Calculated properties

PdTiO4(1 3 0) surface [Cmmm] by r2SCAN => surface formation energy 1.43 J/m^2
BeWN2 [Pnnm] by AFQMC on the volume (against r²SCAN) => AFQMC volume correction -0.3 %
Au3Ga4Al2(10-11) surface [P-3m1] by r2SCAN => WF 4.43 eV
MgCd2Te3 [Cmc21] by HSE06 => ΔEf -0.74 eV per atom
Rb2SrBeH6 [Pmc21] by r2SCAN => average volume per atom 17.4 A^3/atom
MoTcO5 [C2/c] by r2SCAN => maximum atomic magnetic moment μ_max 1.20 μ_B, net magnetization 0.00 T, energy advantage of parallel spin alignment over the best alternative arrangement -160 meV per magnetic atom
Ti2S [P-62m] by r2SCAN (remark: the magnetic order is undecided) => maximum atomic magnetic moment μ_max 0.15 μ_B, net magnetization 0.07 T, modulus of the electron spin polarization P(EF) 11 %, energy advantage of parallel spin alignment over the best alternative arrangement 1 meV per magnetic atom
K5Hg3Sn2Bi(1 0 0) surface [Cmc21] by r²SCAN+rVV10 => surface formation energy 0.30 J/m^2
AuSiNS [P4/nnc] by r²SCAN+rVV10 => ΔEf -0.60 eV per atom
W6TcSi2 [I4/mmm] by r2SCAN => ΔEf -0.07 eV per atom
AlPO4 [Pnma] by DD-r²SCANH => offset of the lowest direct gap above the band gap computed with DD-r²SCANH 0.00 eV
NbMoO2 [Pm] by r2SCAN => calculated density 7.24 g/cm³, signed distance to the hull of all other phases (positive above) 155 meV atom⁻¹, cohesive energy Ec 6.38 eV per atom, Fermi-level density of states 0.43 per eV per atom
Al2Sn3N4 [R3m] by r²SCAN+rVV10 => average volume per atom 14.4 A^3/atom
K6Ag6BrF23 [Cm] by r2SCAN => magnetic moment per atom 0.00 μB per atom
BaNiAlSi2 [P-3m1] by r2SCAN => calculated density 4.62 g/cm³, signed distance to the hull of all other phases (positive above) 27 meV atom⁻¹, cohesive energy Ec 4.45 eV per atom, Fermi-level density of states 0.34 per eV per atom
ZnAu3GaSe4 [P2] by r²SCAN+rVV10 => magnetic moment per atom 0.00 μB per atom
BaSiBi [P-1] by r2SCAN => magnetic moment per atom 0.00 μB per atom
SiB3N4 [R-3m] by r2SCAN => incompressibility 113 GPa
W4Si3 [P4/nmm] by r2SCAN => calculated density 13.61 g/cm³, signed distance to the hull of all other phases (positive above) 1 meV atom⁻¹, cohesive energy Ec 6.76 eV per atom, Fermi-level density of states 0.21 per eV per atom
LiCoNi4Ga2 [R-3m] by PBEsol (remark: the magnetic order is undecided) => maximum atomic magnetic moment μ_max 1.41 μ_B, net magnetization 0.00 T, modulus of the electron spin polarization P(EF) 0.00 %, energy advantage of parallel spin alignment over the best alternative arrangement -1 meV per magnetic atom
CaZn11 [Pm-3m] by r2SCAN => average volume per atom 15.8 A^3/atom
Cs3Ag3Bi2(0 1 0) surface [Cmce] by r2SCAN => surface formation energy 0.15 J/m^2
InGa3As4 [P-43m] by G0W0@HSE06 => smallest direct quasiparticle gap from G0W0 on top of HSE06 1.22 eV, smallest vertical gap relative to the band gap Eg, both from HSE06-based G₀W₀ 0.00 eV; vs observed: In0.25Ga0.75As (alloy, F-43m): band gap = 1.18 eV (film, strained on GaAs, optical measurement)
Co2Au2O5 [C2/m] by r²SCAN+U => calculated density 8.12 g/cm³, signed distance to the hull of all other phases (positive above) 138 meV atom⁻¹, Fermi-level density of states 0.07 per eV per atom
Nb10C7 [C2/m] by r2SCAN => incompressibility 236 GPa
MgZr2SnO6 [Ibca] by r²SCAN+rVV10 => ΔEf -2.94 eV per atom
YCu3AlTc3O12 [R-3] by r²SCAN+U => stabilization energy of the most stable spin configuration found, collinear or not, relative to the trial's own configuration 13.3 meV per magnetic atom, energy gain of noncollinear order at fixed geometry 10.1 meV per magnetic atom, relative spin angle θ for the closest neighbors that are not collinear 128 deg, energy gain of noncollinear order over the lowest collinear state 13.3 meV per magnetic atom, stabilisation energy of non-coplanar magnetic order with respect to the lowest-energy planar or collinear order 0.0 meV per magnetic atom, net magnetization after relaxing the spin orientations 0.14 T
CuHg3AlO5 [P21] by PET-OMat, harmonic, on a structure that the potential relaxed and DFT didn't => lowest Γ-point optical phonon frequency from a machine-learned potential (negative if imaginary) 10 cm⁻¹, ω_max(Γ) (MLIP, no LO-TO splitting) 740 cm⁻¹, minimum phonon frequency over cell-doubling q-points with a machine-learned interatomic potential (negative values denote imaginary frequencies) 6 cm⁻¹, MLIP minimum phonon frequency ω_min (negative if imaginary, otherwise 0) 0 cm⁻¹, MLIP maximum phonon frequency 752 cm⁻¹, ⟨ωph⟩ (ML potential) 296 cm⁻¹
LiFeGa2Mo2O8 [Cm] by r²SCAN+U => average volume per atom 10.9 A^3/atom
ScIn5S4 [P63/mmc] by r²SCAN+rVV10 => average volume per atom 24.2 A^3/atom
Fe6SiB(3 0 -1) surface [P21/m] by r2SCAN => surface formation energy 2.20 J/m^2
AlNb3O6 [P-1] by r2SCAN => average volume per atom 10.9 A^3/atom